HSE06 ΔSCF on r²SCAN geometries predicts that an O atom (neighbours In at 2.16 Å (which has 6 O), In at 2.18 Å (6 O), In at 2.19 Å (6 O); 3.76 Å from the defect) at an O vacancy (charge 0; the missing O was bonded to 2 Ga and 1 Zn; nearest metals Zn at 1.4 Å, Ga at 1.6 Å, Ga at 2.6 Å, Ga at 3.2 Å and Zn at 3.5 Å) in a-InGaZnO4 model prepared by cooling at 3 K/ps (remark: not checked against measurements; a learned potential made the glass) has a core-level O 1s binding-energy shift (relative to its element's mean in the defect-free film) of -0.78 eV.